Computed values

α-cristobalite SiO2(101) with a single-silanol density of 4.9 nm⁻², band of the O-H stretch of weakly hydrogen-bonded OH bonded to Si (the lower in wavenumber of 2 such; one mode per cell) at the reacting site before the step O-HfI3* + H2O → O-HfI2(OH)* + HI (earlier: HfI4 binds at O-H and loses I as HI), cell area 1.6 nm²
functional: rev-vdW-DF2
mean length of the stretching bonds: 0.977 Å